Computed values

We ran DFT-HSE06 on the (100) surface plane of tetragonal LaIrPtSi₂ [P4/nmm] (8.4 Å film) (remark: doubtful: it includes the strain energy of another functional's geometry) and found that its surface energy per unit area is 1.69 J/m^2.